Simulation summary

Calculations on IrNaS2 (R-3m) with PBEsol (remark: doubtful: two programs disagree under PBEsol) yield a c-axis lattice thermal conductivity at 300 K of 1.773 W m-1 K-1.
Calculations on AlAs3Ga2 (P3m1) (pressurized to 2 GPa) with r2SCAN (remark: doubtful: two programs disagree under PBEsol) yield a c-axis lattice thermal conductivity at 300 K of 34.50 W m-1 K-1.
With r2SCAN, we obtain for HgMgS5Zn3 (R3m) (remark: doubtful: two programs disagree under PBEsol) a c-axis lattice thermal conductivity at 300 K of 0.899 W m-1 K-1.
Calculations on Al2As5BGa2 (R3m) with r2SCAN (remark: doubtful) yield a c-axis lattice thermal conductivity at 300 K of 13.54 W m-1 K-1.